Simulation summary

When Ge1 Nb1 Pt1 (P-6m2) is calculated with MS0, the average DOS within approximately ±0.4 eV of the Fermi level is 0.651 states/eV per atom.

We ran DFT (PBEsol) on a scandium dopant on an aluminum site (site 2 of 5) in TiAl3 (titanium trialuminide) (I4/mmm) (Sc doping level: 8.33%) and found that its average DOS within approximately ±0.4 eV of the Fermi level is 0.536 states/eV per atom.

When WMoCr (P3m1) is calculated with r2SCAN+rVV10, the average DOS within approximately ±0.4 eV of the Fermi level is 0.531 states/eV per atom.

When an indium dopant on a germanium site in Ge2 Pt3 Si2 (P-1) (substituted fraction x = 1/10) is calculated with DFT (PBEsol), the average DOS within approximately ±0.4 eV of the Fermi level is 0.315 states/eV per atom.